DFT results

PBEsol ΔSCF on r²SCAN+rVV10 geometries predicts that an O atom (in a molecule with no bond to the surface; bonded to H and C; accepting an H bond from O, donating an H bond to O) of intact adsorbed MeOH on SiO2(101) (α-cristobalite, OSiMe3: 2.4 nm⁻², OH: 2.4 nm⁻²) (surface concentration Γ = 0.61 nm⁻²) (remark: its lab check passed, but had no case like this; one of several forms of this termination) has a BE(O 1s) relative to E_vac of the surface prior to adsorption (single-line experimental calibration) of 537.83 eV and an O 1s binding energy shift relative to the substrate peak of 0.61 eV. RPBE//rev-vdW-DF2 predicts that BCl2 adsorbed on the Ir (111) facet (remark: the same calculation in rev-vdW-DF2 missed its lab check) has a ΔEf (vs. HCl(g), BH3(g), H2(g)) of -2.19 eV. r²SCAN+rVV10 predicts that Pca2₁ HfO2 with Al on 6.25% and V on 6.25% of the cation sites (zero external stress, random alloy modelled by one Hf28Al2V2O64 SQS) has an average low-frequency dielectric constant at constant strain of 28.1, a static relative permittivity εr along the long axis a at constant strain of 20.0, a clamped static relative permittivity along b of 30.1 and a static dielectric tensor component ε33 at fixed strain, with 3 along the polar axis c of 34.1. HSE06 + one-dimensional multiphonon theory gives Os on the Zr site in monoclinic ZrO2 (space group #14) (total magnetic moment 1 μB for q = -3 and 0 μB for q = -4, metastable configuration at q = -3) (remark: one charge is never the lowest (negative U); the repulsion is overstated; such values missed their lab check badly, and real capture can be far faster) a direct non-radiative multiphonon capture cross-section for electrons at 300 K, defect initially in charge state -3 of 3.9e-20 cm², a direct non-radiative multiphonon capture cross-section for electrons at 150 K, defect initially in charge state -3 of 1.1e-21 cm², a direct non-radiative multiphonon capture cross-section for electrons at 450 K, defect initially in charge state -3 of 2e-19 cm², a direct multiphonon rate coefficient for electron capture at T = 300 K into the defect with initial charge q = -3 of 2.6e-13 cm³/s and an activation energy of the electron capture cross-section near 300 K, charge state -3 of 0.12 eV. transition-state theory on RPBE with r²SCAN+rVV10's prefactor gives an isolated Cu adatom on Cu(100) with 0.25 ML of In substituted into the surface layer (remark: not checked against measurements; the adatom is metastable, as it's lower once it enters or rearranges the surface; the added element's arrangement is assumed) a rate constant k_hop(25 °C) per path, easiest direction of 420000 s⁻¹, a rate constant k_hop(100 °C) per path, easiest direction of 1.2e+07 s⁻¹, a rate constant k_hop(250 °C) per path, easiest direction of 5e+08 s⁻¹ and a rate constant k_hop(400 °C) per path, easiest direction of 4.1e+09 s⁻¹. r²SCAN+rVV10 predicts that pseudomorphic Au on Pt(110) (remark: this method missed its lab check on wetting; the program warned about an electronic state; the slab's magnetism may be an artefact) has a differential formation energy per atom of monolayer 3 (reference: unstrained bulk metal) of -0.05 eV and an energy of the substrate-capped first monolayer relative to the uncapped overlayer, per film atom of 0.66 eV. r²SCAN+rVV10//rev-vdW-DF2 predicts that the elementary step CH3C(CH)CHC(CH2)CH3* + O* → CH3C(CH)CHC(CH)CH3* + OH* on Ru(10-15) (remark: the same calculation in rev-vdW-DF2 missed its lab check) has an energy barrier measured from the isolated adsorbed reactants of 1.59 eV. r2SCAN predicts that W_Ga + H near the interface of amorphous Al2O3 on amorphous InGa3Zn2O8 (distance from interface 1 into the amorphous InGa3Zn2O8: 6.3 Å) (remark: one site in one model; includes a wider rearrangement of the stack; an unsure charge correction; not checked against measurements) has a reaction energy of passivation with H2 as the atomic reservoir, EF at midgap of amorphous InGa3Zn2O8 (negative if exothermic) of -2.41 eV. LAK predicts that Nb4AlC3 MAX phase (after r2SCAN structural relaxation) has a ρ₀λ product along a (constant mean free path approximation) of 18.4 ×10⁻¹⁶ Ω m², a ρ₀λ product along c (constant mean free path approximation) of 36.1 ×10⁻¹⁶ Ω m² and a resistivity × mean free path (constant MFP, based on direction-averaged conductivity) of 22.0 ×10⁻¹⁶ Ω m². r²SCAN+rVV10//rev-vdW-DF2 gives the MoF5* + SiH3* → MoF4* + SiH3F* step on the (112) surface of tetragonal MoSi2 with Si termination (remark: this method puts whole depositions too far uphill) a ΔrE for separately adsorbed species of 0.30 eV. r²SCAN+rVV10 predicts that the etch step (*N)3SiF + H2O(g) → (*N)2SiF(OH) + *NH (H2O breaking the Si-N back bond) on amorphous Si3N4 surface terminated with 4.3 NH2 and 4.3 NH per nm² (Si site with initial bond lengths Si-F 1.61 Å and Si-N 1.74, 1.74, 1.75 Å, breaking the 1.74 Å bond, 1.16 nm² cell) (remark: one patch of a glass that a learned potential made; one site of one small amorphous model; the surface is metastable, as it has a lower form) has a Hirshfeld charge of the reacting Si in the TS of 0.50 e, a Hirshfeld charge of the reacting O in the TS of -0.16 e and a Hirshfeld charge of the reacting H in the TS of 0.10 e. LAK on r²SCAN geometries gives an O atom (of a hydroxyl; neighbours In at 2.08 Å (which has 6 O), In at 2.17 Å (6 O), In at 2.18 Å (6 O); H at 1.058 Å; 1.06 Å from the defect) at interstitial H (charge -1; as a hydroxyl; nearest metals Ga at 2.5 Å, Ga at 2.5 Å, In at 2.5 Å, In at 2.6 Å and In at 2.7 Å) in amorphous oxide of In and Ga in the atomic ratio 3:1 (remark: such values missed their lab check; a learned potential made the glass; metals trap two of the electrons, and in HSE06 such forms are almost never as stable as charge +1; the sign means little, as η is near 1) a ¹⁷O quadrupole coupling constant (C_Q) of 1.40 MHz and an EFG asymmetry parameter η of 0.94.